We ran RPBE//r2SCAN+rVV10 on the reaction AlI* + F* + SiI4(g) → AlI2* + SiFI3(g) at a top Al atom (originally bonded to 3 O and 3 F) on fluorinated α-phase Al2O3(0001) with 15.3 F per square nanometre (1.37 nm^2 surface supercell) (remark: not checked against measurements) and found that its reaction energy ΔE for taking up the ligand is 0.44 eV.
We ran HSE06-D3(BJ)//r2SCAN+rVV10 on the reaction Al* + F* + HCOOH(g) → Al(HCOO)* + HF(g) at the added Al atom (originally bonded to 5 F) on defective α-AlF3(01-12) surface with one AlF3 added as an ad-unit (1.92 nm^2 surface supercell) (remark: not checked against measurements; a state may be metastable) and found that its reaction energy ΔE for taking up the ligand is -0.24 eV.